With HSE06 ΔSCF on r2SCAN+rVV10 geometries, we obtain for a C atom (in CH3; bonded to 3 H, and to O of the surface) of reacted CH2 (turned into CH3 (with H from the slab, on O)) on amorphous HfO2 with 6.7 OH groups/nm² (0.84 nm⁻² coverage) (remark: its lab check passed, but had no case like this; one small patch, and a learned potential made the glass; other products may be lower) a C 1s core-electron binding energy (CEBE) from the adsorbate-free substrate's vacuum level on a scale anchored to one measured line of 290.59 eV.